First-principles data

compound & space group & system & functional & remark & result \\
\hline
Ga2TeSe & P3m1 & sheet, 2L & PBE+D3(BJ) & - & average distance from each atom to its closest neighbor 2.514 Å; thickness excluding van der Waals radii 12.98 Å; average layer spacing d_avg 8.082 Å \\
BaSi2 & P6/mmm & (11-20) surface, 4.1 Å film & LDA & - & average distance from each atom to its closest neighbor 2.664 Å; geometric slab thickness excluding atomic radii 2.443 Å; shortest interatomic distance 2.270 Å \\
alpha-molybdenum trichloride & C2/m & sheet, 1 monolayer & rev-vdW-DF2 & - & average distance from each atom to its closest neighbor 2.403 Å; thickness excluding van der Waals radii 3.434 Å; lattice parameter a 6.086 Å; unit cell dimension b 9.608 Å \\
GaSe & C2/m & sheet, 1 layer & r²SCAN+D3(BJ) & - & average distance from each atom to its closest neighbor 2.440 Å; thickness excluding van der Waals radii 3.207 Å; lattice parameter a 3.759 Å; unit cell dimension b 9.783 Å \\
HfWN2O2 (010) surface & Pc & t_film = 5.0 Å & PBEsol & - & average distance from each atom to its closest neighbor 1.901 Å; geometric slab thickness excluding atomic radii 4.482 Å; shortest interatomic distance 1.765 Å \\
P-gold monobromide & - & sheet, 2L & PBE+D3(BJ) & doubtful & average distance from each atom to its closest neighbor 2.490 Å; thickness excluding van der Waals radii 10.26 Å; average layer spacing d_avg 6.240 Å \\
SrMn2P2 (11-20) surface & P-3m1 & t_film = 5.7 Å & PBEsol & - & average distance from each atom to its closest neighbor 2.373 Å; geometric slab thickness excluding atomic radii 4.306 Å; shortest interatomic distance 2.195 Å \\
TiIrSi2 (100) surface & Pmn21 & t_film = 3.9 Å & PBE & - & average distance from each atom to its closest neighbor 2.461 Å; geometric slab thickness excluding atomic radii 2.314 Å; shortest interatomic distance 2.424 Å \\
CoWP (001) surface & Pnma & t_film = 6.7 Å & PBE & - & average distance from each atom to its closest neighbor 2.252 Å; geometric slab thickness excluding atomic radii 5.535 Å; shortest interatomic distance 2.153 Å \\
Ag2NiSn & - & (100) film, about 9 Å thick (on the ordered crystal's own axes), with Au for the outermost Ni & PBEsol & - & average distance from each atom to its closest neighbor 2.773 Å; thickness excluding van der Waals radii 7.241 Å; first-neighbor distance from a substitutional site to the film's host atoms 2.818 Å \\
Ni2GaBi & Pmn21 & (100) surface, 4.0 Å film & PBE & - & average distance from each atom to its closest neighbor 2.471 Å; geometric slab thickness excluding atomic radii 2.288 Å; shortest interatomic distance 2.388 Å \\
Cd3HgS2Se2 (010) surface & Cm & t_film = 8.6 Å & PBE & - & average distance from each atom to its closest neighbor 2.555 Å; geometric slab thickness excluding atomic radii 7.030 Å; shortest interatomic distance 2.478 Å \\
Hg5Se2Te3 (11-20) surface & R3m & t_film = 6.9 Å & PBE & - & average distance from each atom to its closest neighbor 2.728 Å; geometric slab thickness excluding atomic radii 5.114 Å; shortest interatomic distance 2.636 Å \\
Li3Ga2 (0001) surface & R-3m & t_film = 18.4 Å & r²SCAN & doubtful & average distance from each atom to its closest neighbor 2.606 Å; shortest interatomic distance 2.535 Å \\
NiFe & - & (101) film, ca. 8 Å thick, outermost iron exchanged for manganese & PBE & - & average distance from each atom to its closest neighbor 2.478 Å; thickness excluding van der Waals radii 6.375 Å; first-neighbor distance from a substitutional site to the film's host atoms 2.519 Å \\
rhombohedral antimony (11-20) surface & R-3m & t_film = 8.8 Å & PBE & - & average distance from each atom to its closest neighbor 2.896 Å; geometric slab thickness excluding atomic radii 6.357 Å; shortest interatomic distance 2.876 Å \\
copper monoselenide & Pmmn & sheet, 1 monolayer & PBE+D3(BJ) & - & average distance from each atom to its closest neighbor 2.414 Å; thickness excluding van der Waals radii 3.727 Å; lattice parameter a 2.806 Å; unit cell dimension b 3.900 Å \\
TaSnSe4 & C2/m & sheet, 2L & PBE+D3(BJ) & - & average distance from each atom to its closest neighbor 2.639 Å; thickness excluding van der Waals radii 9.395 Å; average layer spacing d_avg 6.002 Å \\
Cs2PdF6 (110) surface & Fm-3m & t_film = 9.5 Å & PBEsol & - & average distance from each atom to its closest neighbor 2.174 Å; geometric slab thickness excluding atomic radii 8.822 Å; shortest interatomic distance 1.912 Å \\
bismuth selenoiodide (010) surface & Pnma & t_film = 8.4 Å & PBE & - & average distance from each atom to its closest neighbor 2.802 Å; geometric slab thickness excluding atomic radii 7.122 Å; shortest interatomic distance 2.665 Å \\
MgZnTe2 (11-20) surface & P3m1 & t_film = 6.6 Å & PBEsol & - & average distance from each atom to its closest neighbor 2.633 Å; geometric slab thickness excluding atomic radii 4.901 Å; shortest interatomic distance 2.563 Å \\
WMoSTe3 & C2/m & sheet, 1 monolayer & rVV10 & - & average distance from each atom to its closest neighbor 2.602 Å; thickness excluding van der Waals radii 3.817 Å; lattice parameter a 3.504 Å; unit cell dimension b 6.042 Å \\
InGa3AsPSb2 (010) surface & Cm & t_film = 4.2 Å & PBEsol & - & average distance from each atom to its closest neighbor 2.436 Å; geometric slab thickness excluding atomic radii 3.164 Å; shortest interatomic distance 2.290 Å \\
Mg2AsI (11-20) surface & R3m & t_film = 6.7 Å & PBE & - & average distance from each atom to its closest neighbor 2.601 Å; geometric slab thickness excluding atomic radii 4.952 Å; shortest interatomic distance 2.478 Å \\